At the HSE06 hybrid DFT level, a neutral Ni vacancy (11-fold site) in Sc-Ni-Sn compound Sc2Ni3Sn2 (space group R3m) (28-atom supercell, elemental reference states) (remark: doubtful: it includes the strain energy of another functional's geometry) shows a formation energy of 0.81 eV.
At the r2SCAN meta-GGA level, a neutral Ir vacancy (site 6 of 8) in TaVIr2Ge2 (space group Pm) (48-atom cell, from the pure elements) shows a formation energy of 3.85 eV.
According to TPSS, a neutral Mg vacancy (next to 10 Mg and 2 Sn) in Mg-Y-Sn compound Mg14YSn (space group P-6m2) (32-atom supercell, elemental reference states) (remark: doubtful: it includes the strain energy of another functional's geometry) has a formation energy of 0.91 eV.
At the r2SCAN meta-GGA level, a neutral Cd vacancy in Cd-Sn-Bi compound CdSnBi2 (space group I-42d) (32-atom supercell, elemental reference states) shows a formation energy of 0.80 eV.
At the DFT (PBEsol) level, a neutral Al vacancy in Sr-Y-Al compound SrYAl4 (space group F-43m) (24-atom supercell, elemental reference states) shows a formation energy of 1.78 eV.
At the vdW-DF2 level, neutral La on the Ag site in barium lanthanum silver sulfide (BaLaAgS3) (space group C2/m) (36-atom supercell, elemental reference states) (remark: doubtful: it includes the strain energy of another functional's geometry) shows a formation energy of -1.44 eV.
According to vdW-DF-cx, a neutral H interstitial in SrLa2Ag2Al7 (space group C2/m) (36-atom cell, from the pure elements) (remark: doubtful: it includes the strain energy of another functional's geometry) has a formation energy of -0.10 eV.
At the SevenNet-l3i5 (machine-learned potential) level, a neutral S vacancy (site 3 of 3) in Cd3Hg3S5Te (space group Cm) (36-atom supercell, elemental reference states) shows a formation energy of 1.78 eV.
At the DFT (PBEsol) level, a neutral Ga interstitial in In7GaTe8 (space group C2) (32-atom cell, from the pure elements) (remark: doubtful) shows a formation energy of 1.36 eV.
According to DFT (PBEsol), neutral Al on the In site (site 1 of 2) in scandium indium aluminum nitride (Sc4In2AlN7) (space group Imm2) (28-atom supercell, elemental reference states) has a formation energy of -2.81 eV.
According to OFR2, a neutral interstitial H atom in zirconium niobium silicide (Zr2NbSi2) (space group P4/mbm) (30-atom supercell, elemental reference states) (remark: doubtful: it includes the strain energy of another functional's geometry) has a formation energy of -0.89 eV.
According to DFT (PBEsol), neutral Sc on the Y site in Y-Sc-In-Al compound YScInAl (space group P4mm) (32-atom supercell, elemental reference states) has a formation energy of 0.17 eV.
According to r2SCAN meta-GGA, a neutral Ba vacancy in barium lanthanum iron oxide (Ba2LaFe3O9) (space group P-3m1) (45-atom supercell, elemental reference states) has a formation energy of 7.92 eV.
According to HSE06 hybrid DFT, a neutral Nb vacancy in TaNb4Si3 (space group C2/c) (32-atom cell, from the pure elements) (remark: doubtful: it includes the strain energy of another functional's geometry) has a formation energy of 3.75 eV.
According to rMS-RPBEl, a neutral As interstitial in In3PAs2 (space group P-3m1) (24-atom supercell, elemental reference states) (remark: doubtful: it includes the strain energy of another functional's geometry) has a formation energy of 1.66 eV.
At the HSE06 hybrid DFT level, a neutral Al-on-P antisite (site 1 of 2) in Al3NP2 (space group P63mc) (48-atom cell, from the pure elements) (remark: doubtful: it includes the strain energy of another functional's geometry) shows a formation energy of 4.28 eV.